DFT results

- CN3Nb2Ta2 (P-3m1), (11-20) face, 6.1 Å film: DFT-r2SCAN mean NN distance 2.082 angstrom, separation of the film's two opposite outermost atomic planes 4.997 angstrom, minimum nearest-neighbour distance 2.028 angstrom
- C2MgSnTi4 (P-6m2), Sb_Sn, 1 in 4: DFT-r2SCAN a 3.142 angstrom, lattice parameter c 14.24 angstrom, mean dopant-site bond length (CN = 12) 3.041 angstrom, change in average atomic volume 0.048 %
- Al2Ir2NiZnZr3 (Cm), Ta_Zr (site 1 of 2), 1 in 9: r2SCAN+SOC DOS near EF (about ±0.4 eV) 0.509 states/eV per atom
- WMoS2Te2 (R3m), Sb substituting for Mo, 1 in 4: PET-OMat-S (machine-learned potential) (remark: doubtful: it includes the strain energy of another functional's geometry) substitutional energy 3.62 eV
- CuFeZr3 (C2/m): DFT-PBEsol volume per atom 17.8 Å³/atom
- In2MgSSeTe2 (P1): WC (remark: doubtful: it includes the strain energy of another functional's geometry) mixing enthalpy with respect to C2 MgIn2Se2Te2 and C2 MgIn2S2Te2 0.216 meV per atom
- AgGe3Sr (I4mm), (100) face, 9.1 Å film: MS-B86bl (remark: doubtful) DOS near EF (about ±0.2 eV) 0.268 states/eV per atom
- ordered CdS0.75Te0.25 (Cm), (010) face, 6.4 Å film: r2SCAN+rVV10 CBM depth below vacuum 3.81 eV
- AuRh3Y4 (P4/mmm), neutral Y_Rh (site 2 of 2), 32-atom cell: DFT-r2SCAN average nearest-neighbor outward relaxation at the defect site 0.165 angstrom, maximum atomic displacement in the host lattice 0.312 angstrom
- Al2La6O (Fm-3m), neutral La_i, 36-atom cell, from the pure elements: r2SCAN+D3(BJ) (remark: doubtful: it includes the strain energy of another functional's geometry) formation enthalpy 1.42 eV
- Cd3MgN8Ti4 (P1): DFT-r2SCAN CBM effective mass 1.48 m₀
- LiNbO2 (P63/mmc), Pt substituting for Nb, 1 in 8: DFT-r2SCAN a 2.925 angstrom, lattice parameter c 10.47 angstrom, mean dopant-site bond length (CN = 6) 2.381 angstrom, change in average atomic volume 1.869 %
- Nb2S8SnZr (P2/m), neutral Nb_i, 24-atom cell: SG4 DOS near EF (about ±0.4 eV) 0.483 states/eV per atom
- Hf3Pd2Ru (P4/mmm), (110) face, 6.8 Å film: r2SCAN+SOC DOS near EF (about ±0.2 eV) 0.740 states/eV per atom
- GeO8SiZr2 (C2): DFT-r2SCAN CBM effective mass 0.72 m₀
- BiInMg14 (P4/mmm), neutral In_Mg (site 3 of 5), 32-atom cell, from the pure elements: DFT-PBEsol formation enthalpy 0.01 eV